Computed values

With WC, we obtain for monoclinic MoIrAu [P21/m] a computed bandgap of 0.0 eV.
With HSE06, we obtain for rhombohedral Ta2NbB6 [R-3m] a computed bandgap of 0.0 eV.